{"formula": "Ca4Ta2O9", "sg": "P63/m, No. 176", "xc": "r²SCAN", "mean electron mass [m_e]": 1.46}
{"formula": "KRhSe2", "sg": "R-3m", "xc": "GGA-PBEsol", "mean electron mass [m_e]": 0.29}
{"formula": "Cs2Ag2ZnHgSe4", "sg": "C222, No. 21", "xc": "GGA-PBEsol", "remark": "doubtful: it relaxed to a cell whose proportions differ from the given one's by over 8%", "mean electron mass [m_e]": 0.11}
{"formula": "Al4Ga4P3As4Sb", "sg": "Pm, No. 6", "xc": "LDA", "mean electron mass [m_e]": 0.14}
{"formula": "K2AgPO4", "sg": "I-42m", "xc": "PBEsol+D3(BJ)", "mean electron mass [m_e]": 0.47}
{"formula": "MgCd3Ge2O8", "sg": "R-3m", "xc": "r²SCAN", "mean electron mass [m_e]": 0.24}
{"formula": "LiCa2PSe", "sg": "P4/mmm, No. 123", "xc": "r²SCAN", "mean electron mass [m_e]": 0.25}
{"formula": "NaYOsH6", "sg": "F-43m", "xc": "r2SCAN+rVV10+SOC", "mean electron mass [m_e]": 0.69}